Simulation summary

Calculations on a surface In atom (bonded to 3 P, and to N of the adsorbate; 0.3 Å below the adsorbate-free surface's top heavy atom) beside intact adsorbed SiMe2(NMe2)2 on bare InP(110) surface (surface concentration Γ = 0.68 nm⁻²) with r2SCAN+rVV10 yield a shortest In-P bond distance of 2.53 Å, a distance from In to its farthest bonded P neighbor of 2.61 Å and a r(In_surf–N_ads) of 2.38 Å.